First-principles data

Task: estimate the DFT-HSE06 result for MoP2 (Cmc21) (-0.5% uniaxial strain along [100]).
Answer: softest optical mode frequency at q = 0 (negative if unstable) 225.0 cm⁻¹

Q: What does DFT-HSE06 give for LiCaYF₆ (P3)?
A: The formation energy from the elements is -3.94 eV atom⁻¹.